crystal & space group & method & result \\
\hline
Hg$_{4}$MgTe$_{5}$ & #119 & the study of doping limits (r²SCAN+rVV10, against HSE06's band edges) & n-type doping limit below the CBM -0.423 eV; E$_{pin}$(p-type) − E$_{VBM}$ -0.13 eV \\
Sc$_{2}$Se$_{3}$ & #70 & the study of doping limits (r²SCAN, against HSE06's band edges) & n-type doping limit below the CBM -0.74 eV; E$_{pin}$(p-type) − E$_{VBM}$ 0.16 eV \\
In4Se5S & P1 & the study of doping limits (r²SCAN, against HSE06's band edges) & n-type doping limit below the CBM -0.55 eV \\
InSiSe$_{3}$ & #162 & the study of doping limits (r²SCAN+rVV10, against HSE06's band edges) & n-type doping limit below the CBM -0.446 eV \\